crystal & case & functional & remark & result \\
\hline
bare TiN(100) & surface Ti atom (bonded to H and 5 N; level with the adsorbate-free surface's top heavy atom) beside the adsorbed product of the step NH3 → NH2* + H* (NH3 dissociates at a bond to H), coverage 0.86 per nm² & r²SCAN ΔSCF on r²SCAN+rVV10 geometries & its lab check passed, but had no case like this; the program warned about the relaxation's electronic state; its calibration, in a metal, may not carry over; the product may have lower forms & core-level Ti 2p3/2 binding energy (from the Fermi level, calibrated to one measured line) 454.98 eV \\
hydroxylated anatase TiO2(001) surface (4.7 terminal OH/nm²) & surface Ti atom (bonded to 5 O, and to N of the adsorbate; 1.5 Å below the adsorbate-free surface's top heavy atom) beside intact adsorbed SiMe2(NMe2)2, surface coverage 0.78 nm⁻² & HSE06 ΔSCF on r²SCAN+rVV10 geometries & its lab check passed, but had no case like this; the real surface's full reconstruction is left out; its calibration, in a metal, may not carry over; at best metastable, as a reacted form is lower; less sure, as electrons probably drifted into a level that the hole pulls down; less sure for a transition metal in a compound & core-level Ti 2p3/2 binding energy (from the vacuum level of the adsorbate-free surface, calibrated to one measured line) 463.59 eV \\
monoclinic HfO2 (-111) surface after fluorination (18.3 × 10¹⁴ F atoms/cm²) & Ti atom (bonded to 4 Cl, and to 2 F of the surface) of intact adsorbed TiCl4, surface coverage 0.76 nm⁻² & r²SCAN ΔSCF on r²SCAN+rVV10 geometries & its lab check passed, but had no case like this; the surface is metastable, as it has a lower form; partly dissociated, with a bond stretched by over 18%; its calibration, in a metal, may not carry over; a bond of the surface opens; less sure for a transition metal in a compound & core-level Ti 2p3/2 binding energy (from the vacuum level of the adsorbate-free surface, calibrated to one measured line) 464.81 eV \\
pristine β-Si3N4(0001) & Ti atom (in C6H18N3Ti; bonded to 3 N, and to 3 N of the surface) of reacted Ti(NMe2)4 (split into C6H18N3Ti (on N and Si) and C2H6N (on Si)), surface coverage 0.67 nm⁻² & HSE06 ΔSCF on r²SCAN+rVV10 geometries & its lab check passed, but had no case like this; the surface is metastable, as it has a lower form; its calibration, in a metal, may not carry over; other products may be lower; less sure, as electrons probably drifted into a level that the hole pulls down; less sure for a transition metal in a compound & core-level Ti 2p3/2 binding energy (from the vacuum level of the adsorbate-free surface, calibrated to one measured line) 462.48 eV \\